Computed values

crystal & system & functional & remark & core-level O 1s binding-energy shift (relative to its element's mean in the defect-free film) [eV] \\
\hline
amorphous InGaZnO$_4$ & O atom (neighbours Zn at 1.96 Å (which has 3 O), In at 2.02 Å (5 O), In at 2.18 Å (6 O); 3.08 Å from the defect) at an O vacancy holding one H (charge +1; as H on metal; the missing O was bonded to 1 In and 3 Zn; nearest metals Zn at 1.9 Å, Zn at 2.0 Å, In at 2.0 Å, Zn at 2.8 Å and Zn at 3.3 Å) & r²SCAN ΔSCF & not checked against measurements; a learned potential made the glass; includes a lasting rearrangement of the glass; without the cell's charged background, about 0.2 eV higher per unit of positive charge & -0.34 \\